DFT results

| Compound | Space group | Case | Theory | Remark | Result |
|---|---|---|---|---|---|
| Al1 Bi1 Hf1 Pt2 Zr1 | I-4, No. 82 | +2% uniaxial strain along [001] | revPBE0 | - | computed lowest direct bandgap 1.835 eV |
| Al1 Cu1 O1 Se1 | P4/nmm, No. 129 | at 0.5 GPa | r²SCAN+rVV10 | - | volume 13.4 Å³ per atom |
| Fe8 Mn1 Ni3 | Pmmm, No. 47 | at 5 GPa | HSE03 | - | magnetization M 2.53 Bohr magnetons per atom |
| Al1 In1 P1 Sb1 | P-4m2, No. 115 | - | GGA-PBEsol | - | electron band mass 0.09 m_0 |
| ZnGa6Al | P4/mmm | at 10 GPa | M06-SX | - | computed energy gap 0.00 eV |
| Ca2Co3Au | R-3m | - | DFT-LDA | - | electronic density of states near the Fermi level (within about 0.2 eV) 0.901 states/eV per atom; spin polarisation in the vicinity of the Fermi level -44.19 %; largest local spin magnetic moment μ_spin 1.231 μ_B; spin-orbit-induced magnetic anisotropy energy (positive for an easy axis) 0.077 meV per atom; magnetocrystalline anisotropy constant K (K > 0 for an easy axis) 0.798 MJ/m³; element-resolved orbital moment for the most magnetic element 0.073 μ_B |
| InAgTeSe | P2/m | - | r2SCAN meta-GGA | - | mean bond length between the In site and its 8 nearest neighbours 3.069 Å |
| Ag2 Cu1 Se4 Si1 | I-42m, No. 121 | - | TPSS | doubtful: it includes the strain energy of another functional's geometry | heat of formation -0.16 eV atom⁻¹ |
| Al4 Ca1 Cu1 Ge2 | R-3m, No. 166 | - | PET-OMat-S (machine-learned potential) | - | volume 19.6 Å³ per atom |
| Fe2 Nb1 Ti3 | P4/mmm, No. 123 | - | HSE06 hybrid DFT | without LO-TO splitting | highest-frequency Γ mode without LO–TO splitting 371 cm-1 |
| Cu1 Ta1 W6 | P4/mmm, No. 123 | - | HSE12s | - | electronic density of states near the Fermi level (within about 0.2 eV) 0.356 states/eV per atom |
| Cs1 F6 In1 Zn1 | P312, No. 149 | - | MGGAC | doubtful | hole effective mass mh* harmonically averaged over directions 6.501 m_0 |
| Hf1 Ir4 Ti1 Zn2 | I4mm, No. 107 | - | r2SCAN meta-GGA | - | electronic density of states near the Fermi level (within about 0.4 eV) 0.311 states/eV per atom; ΔE relative to the P4/mmm ordered structure (100% unlike pairs) 61.25 meV per atom |
| CaRuC | P4/nmm | - | MS-B86bl | doubtful: it includes the strain energy of another functional's geometry | heat of formation 0.12 eV atom⁻¹ |
| C10H7Sb3 | P-1 | - | HISS | - | computed energy gap 1.12 eV |
| AgZn5 | P4/mmm | - | GGA-PBEsol | - | heat of formation 0.01 eV atom⁻¹ |
| Ti3Rh4Ni | P4/mmm | - | PET-OMat-S (machine-learned potential) | without LO-TO splitting | highest-frequency Γ mode without LO–TO splitting 298 cm-1 |
| Co4CdIn3 | P4/mmm | - | HSE06 hybrid DFT | - | electronic density of states near the Fermi level (within about 0.2 eV) 0.244 states/eV per atom; polycrystalline shear modulus in the Voigt-Reuss-Hill approximation 79.00 GPa; E_Hill 200.6 GPa; elastic stiffness constant C11 227.0 GPa; elastic stiffness constant C12 106.4 GPa; elastic stiffness constant C13 103.8 GPa |
| Ag1 La8 Pd2 | C2/m, No. 12 | - | r2SCAN meta-GGA | - | mean bond length between the Pd site and its 7 nearest neighbours 3.135 Å |
| C1 Hf1 Mn1 | P-62m, No. 189 | -2.4% biaxial strain in the (0001) plane, other dimensions held | r2SCAN meta-GGA | - | electronic density of states near the Fermi level (within about 0.2 eV) 0.493 states/eV per atom; elastic strain energy 29.33 meV per atom; average in-plane stress (tensile positive) -18.48 GPa |
| Al6 Si5 | R-3c, No. 167 | - | HSE06 hybrid DFT | - | a-axis length 11.27 Å; unit-cell parameter c 11.46 Å; crystallographic density Dx 2.390 g/cm3; mean nearest-neighbour (NN) spacing 2.455 Å; minimum first-shell coordination distance d_min of Si 2.369 Å; longest Si bond length in the first coordination shell 2.595 Å |
| Ge1 Mg2 Te4 | I-42m, No. 121 | on the lattice of Mg2SiTe4 | GGA-PBEsol | - | bulk modulus B 23 GPa |
| Co1 Pd4 | I4/mmm, No. 139 | spins up-up-down | DFT-LDA | - | electronic density of states near the Fermi level (within about 0.4 eV) 1.615 states/eV per atom; spin polarisation in the vicinity of the Fermi level -7.20 %; largest local spin magnetic moment μ_spin 1.872 μ_B; energy referenced to the solution from a parallel initial spin alignment 190.9 meV per Co atom |
| MnAl12 | Im-3 | - | MS-PBEl | - | computed energy gap 0.00 eV |
| Nb1 Pt2 Ta3 W2 | Pmm2, No. 25 | - | HSE06 hybrid DFT | - | volume 16.7 Å³ per atom |
| Hf1 Nb2 S8 Ta1 | C2/m, No. 12 | - | rVV10 | - | softest optical mode frequency at q = 0 (negative if unstable) 47.17 cm-1 |
| Co1 Fe2 Pt8 | C2/m, No. 12 | - | SevenNet-l3i5 (machine-learned potential) | doubtful: it relaxed to a cell whose proportions differ from the given one's by over 8% | heat of formation -0.12 eV atom⁻¹ |
| As2 Ga3 In1 Sb2 | P3m1, No. 156 | - | DFT-LDA | doubtful: it includes the strain energy of another functional's geometry | heat of formation -0.13 eV atom⁻¹ |
| P2 Se3 | P-3m1, No. 164 | - | rev-vdW-DF2 | - | softest optical mode frequency at q = 0 (negative if unstable) 49.68 cm-1 |
| Bi1 Ga2 O8 Sb1 | Immm, No. 71 | - | MACE-MPA-0 (machine-learned potential) | - | heat of formation -1.56 eV atom⁻¹ |
| Cu2 Fe1 Ga1 | P4/mmm, No. 123 | - | MS-PBEl | - | electronic density of states near the Fermi level (within about 0.2 eV) 0.495 states/eV per atom; mean Fermi velocity ⟨vF⟩ 4.073 10⁵ m/s; spin polarisation in the vicinity of the Fermi level -26.32 %; largest local spin magnetic moment μ_spin 1.911 μ_B |
| Al3 Ga1 In3 P7 | R3m, No. 160 | +2% biaxial strain in the (0001) plane | r²SCAN-L | - | computed energy gap 1.18 eV |